DFT results

Formula, Space group, System, Theory, Remark, Result
LaNiGe2, Pnma, -, r²SCAN, -, lattice constant a 7.000 Å; lattice constant b 4.218 Å; lattice constant c 10.60 Å; density 7.276 g/cm³; mean distance to the nearest neighbour 2.558 Å; shortest distance between two atoms 2.337 Å
rhombohedral Zn5Cd2S7, #160, "neutral V_Zn (site 1 of 5), 42-atom cell, chemical potentials of the pure elements", PET-OMat-S (machine-learned potential), -, formation energy 3.7 eV
orthorhombic Pb2SrF6, #71, "(110) face, 10.1-Å-thick slab", r²SCAN, -, ionization energy 6.8 eV
ThSi2-type yttrium disilicide, -, "Ag_Si, dopant: Ag, 25%", HSEsol, -, density of states within about 0.4 eV of the Fermi level 0.264 states/eV per atom
hexagonal AlNiTh, #189, "(10-10) face, 12.0-Å-thick slab", GGA-PBEsol, -, work function 3.1 eV
trigonal NbTaZr2N4, #156, "neutral B_i, 32-atom cell, chemical potentials of the pure elements", vdW-DF, doubtful: it includes the strain energy of another functional's geometry, formation energy 4.6 eV
Nb2TaHfS8, -, sheet, r²SCAN, -, work function 5.6 eV
monoclinic wolframite scandium niobate, -, "P_O (next to 1 Nb and 2 Sc), 1-in-16 replacement", GGA-PBEsol, -, substitution energy 7.5 eV
Ba2Pt6GaGe, R-3m, "neutral Ga-on-Pt antisite, 30-atom cell", r²SCAN, -, mean outward shift of the defect site's first shell of neighbours -0.021 Å; largest shift of a host atom 0.234 Å
cubic InFe4Ta, #216, "neutral In_Ta, 24-atom cell, chemical potentials of the pure elements", GGA-PBEsol, -, formation energy 1.6 eV
cubic InAgLaMg, #216, "(110) face, 5.1-Å-thick slab", optB86b-vdW, doubtful: it includes the strain energy of another functional's geometry, surface energy 1.0 J/m2
Mg3Y3Ir2Au, P-62m, "(10-10) surface, 12.7 Å film", v2-sregTM, -, work function 3.0 eV